Calculated properties

compound & system & theory & Li-O bond distance to the departing ligand in the reactant complex [Å] & total Wiberg-Mayer bond order to the leaving ligand & total Bader charge of the departing ligand in the reactant complex [e] & non-ZPE-corrected dissociation energy to fragments in their unrelaxed geometries [kJ mol⁻¹] \\
\hline
gas-phase reaction Li(hfac) → Li + hfac & hfac: hexafluoroacetylacetonato & PBE0-D3(BJ) & 1.794 & 0.25 & -0.92 & 553 \\